compound & symmetry & functional & result \\
\hline
Mo$_{4}$V$_{3}$Ti & P4/mmm & r2SCAN & C$_{11}$ 271 GPa; C$_{12}$ 230 GPa; C$_{13}$ 160 GPa; C$_{33}$ 330 GPa; C$_{44}$ 19.8 GPa; C$_{66}$ 82.6 GPa \\
Ir$_{4}$ScLa$_{2}$Si$_{3}$ & P$\bar{4}$m2 & r2SCAN & density of states at the Fermi level 0.47 per eV per atom \\
Rb4Ce3PuTe8 & R-3m & r2SCAN+rVV10 & formation enthalpy -1.61 eV atom⁻¹ \\
GaHfAu$_{2}$ & I4/mmm & r2SCAN & formation enthalpy -0.40 eV atom⁻¹ \\